First-principles data

GaInSc₂Cd₂O₈ [C2/m, monoclinic] (-3% biaxial strain in the (010) plane, other dimensions held) was studied in PBE, where its directionally averaged hole effective mass (harmonic mean) equals 1.461 m_e, its strain energy per atom equals 25.85 meV per atom and its avg. in-plane stress (+ = tension) equals -10.60 GPa.
GaGdO₃ [C2/m, monoclinic] was studied in HSE06, where its calculated band gap equals 4.29 eV.
Within LDA, ordered AlTe₀.₅Se₀.₅ [R3m, rhombohedral] is found to have an elastic stiffness c13 of 11.76 GPa, an elastic stiffness c33 of 34.84 GPa, an elastic stiffness c44 of 10.28 GPa and a Poisson's ratio (Hill) of 0.247.
GaSbBr [P3̄m1, trigonal] was studied in vdW-DF-C09, where its electronic density of states near the Fermi level (within about 0.2 eV) equals 0.419 states/eV per atom.
Within LDA, ZrZn₄P₂Sb₂ [P4/mmm, tetragonal] is found to have a volume per atom of 20.4 Å³ per atom.
NbBiK₂O₆ [Fm3̄m, cubic] was studied in PBEsol, where its volume per atom equals 13.5 Å³ per atom.
Within revPBE, ordered PtGe₀.₅Si₀.₅ [Pmn2₁, orthorhombic] is found to have an electronic density of states near the Fermi level (within about 0.2 eV) of 0.232 states/eV per atom.
Within PBEsol, Mn2NF2Cl [Pmmm] (remark: not the ground state) is found to have a density of 4.441 g/cm³, an average nearest-neighbor distance ⟨dNN⟩ of 2.024 Å, an a-axis lattice constant of 2.954 Å, a lattice constant b of 3.846 Å, a lattice constant c of 6.495 Å and an average Mn-site bond length (4 nearest neighbors) of 1.931 Å.